Simulation summary

Al10InGaN12 (space group C2/m, #12) was studied in PW91 (remark: doubtful: it includes the strain energy of another functional's geometry), where its energy relative to the composition-weighted average of Al5InN6 and Al5GaN6 in their C2/m forms equals 5.191 meV/atom.